| Formula | Space group | Functional | Result |
|---|---|---|---|
| C20H18 | C2 | GLLB-SC | computed band gap 4.3 eV |
| Ca$_3$PtCu | #11 | r²SCAN | mass density 4.971 g/cc; average nearest-neighbor distance ⟨d$_{NN}$⟩ 2.854 Å; unit-cell parameter a 7.845 Å; b-axis length 4.245 Å; c 8.175 Å; conventional unit cell angle β 111.6 ° |